DFT results

r²SCAN predicts that Au1 Pd1 S2 (R-3m) has a Vzz at the Au nucleus of -44.4 ×10²¹ V/m², a gold electric field gradient (EFG) asymmetry parameter of 0.00, an Au NQCC (absolute value) of 587 MHz and a highest zero-field quadrupole resonance frequency of the Au nuclei of 294 MHz.
r²SCAN+rVV10 predicts that Cu1 Hg1 I3 (C2/m) has a Vzz at the Hg nucleus of -16.4 ×10²¹ V/m² and a mercury electric field gradient (EFG) asymmetry parameter of 0.99.
r²SCAN predicts that Au1 In3 Ir1 (P2) has an Au NQCC (absolute value) of 380 MHz and a highest zero-field quadrupole resonance frequency of the Au nuclei of 196 MHz.
r²SCAN gives the 197Au Mössbauer parameters of Au1 Ga2 Sc5 (I4/mcm) a quadrupole splitting ΔEQ of Au of -0.46 mm/s, a Vzz at the Au nucleus of -4.30 ×10²¹ V/m² and a gold electric field gradient (EFG) asymmetry parameter of 0.00.
r²SCAN predicts that Au1 Nb5 Ti6 (Immm) has a Vzz at the Au nucleus of -1.07 ×10²¹ V/m², a gold electric field gradient (EFG) asymmetry parameter of 0.69, an Au NQCC (absolute value) of 14.2 MHz and a highest zero-field quadrupole resonance frequency of the Au nuclei of 7.63 MHz.
HSE gives the Si(i) defect in Ba2 Si1 (Pnma) (remark: further charges may be stable) a (2+/1+) double donor level above the valence band of 0.06 eV and a (2+/1+) double donor level below the conduction band of 0.24 eV.
r²SCAN gives Bi2 Hf3 Ir1 Zr3 (P-62m) a Vzz at the Ir nucleus of 39.1 ×10²¹ V/m², an iridium electric field gradient (EFG) asymmetry parameter of 0.00, an Ir NQCC (absolute value) of 772 MHz and a highest zero-field quadrupole resonance frequency of the Ir nuclei of 386 MHz.
r²SCAN with HSE06 band edges predicts that interstitial O in La2W2O9 (P-1) (in the growth that favours it most) has a formation energy E_f of the defect with charge +4 for a Fermi level at the top of the valence band of -2.16 eV.
r²SCAN gives C1 N1 Y4 (Imma) an intraband plasma frequency of 2.08 eV, a vF,rms of 2.63 ×10⁵ m/s, a figure of merit ρ0λ of 31.1 ×10⁻¹⁶ Ω m², a lowest Drude plasma frequency of 1.70 eV, a maximum plasma frequency of 2.35 eV and a ρλ product along the best axis of 25.4 ×10⁻¹⁶ Ω m².
HSE06 + SOC gives holes in Li2Ti6O13 (C2/m) (remark: The holes are so heavy that they may hop rather than move in bands, which the calculation assumes) a (PF/τ)_max (600 K) of 12 ×10¹⁰ W/(m K² s) and a (PF/τ)_max (900 K) of 14 ×10¹⁰ W/(m K² s).
r²SCAN predicts that Ir1 Na1 O4 Rb3 (C2/c) has a Vzz at the Ir nucleus of 54.4 ×10²¹ V/m² and an iridium electric field gradient (EFG) asymmetry parameter of 0.03.
r²SCAN predicts that Nb3Pt on amorphous SiO2 (remark: a learned potential made the glass) has an unrelaxed interfacial separation energy per unit area of 1.658 J/m².